DFT results

1. α-plumbous oxide: rev-vdW-DF2 formation energy per atom -1.24 eV per atom; vs experiment: formation enthalpy = -219 kJ/mol (litharge, 298 K)
2. TlGaO<sub>2</sub> (P4mm): LDA (remark: doubtful: it includes the strain energy of another functional's geometry) formation energy per atom -1.15 eV per atom
3. NaLaZr2O6 (P4/mmm): PBE (remark: doubtful: it includes the strain energy of another functional's geometry) formation energy per atom -3.16 eV per atom
4. LiNd<sub>2</sub>AgSb<sub>4</sub> (P-4m2): PBE formation energy per atom -0.78 eV per atom
5. Sc<sub>2</sub>InGaO<sub>6</sub> (P-3m1): PBE formation energy per atom -2.44 eV per atom
6. InGa<sub>2</sub>PBi<sub>2</sub> (I-4m2): MACE-MPA-0 (machine-learned potential) (remark: doubtful: it relaxed to a cell whose proportions differ from the given one's by over 8%) formation energy per atom -0.04 eV per atom
7. ThCr2Si2-type BaPd<sub>2</sub>As<sub>2</sub> (I4/mmm): SevenNet-0 (machine-learned potential) formation energy per atom -0.79 eV per atom
8. Ti<sub>3</sub>Pt<sub>3</sub>Ga<sub>2</sub>B (Amm2): PET-OMat-S (machine-learned potential) formation energy per atom -0.56 eV per atom
9. TaNbC2 (P-6): PBEsol formation energy per atom -0.12 eV per atom
10. WAl<sub>2</sub>B<sub>2</sub> (Imm2): LDA (remark: doubtful: it includes the strain energy of another functional's geometry) formation energy per atom 0.11 eV per atom
11. SrHfO<sub>2</sub>F<sub>2</sub> (R3m): SevenNet-l3i5 (machine-learned potential) formation energy per atom -3.56 eV per atom
12. NbZrTaO<sub>6</sub> (P3m1): WC (remark: doubtful: it includes the strain energy of another functional's geometry) formation energy per atom -2.96 eV per atom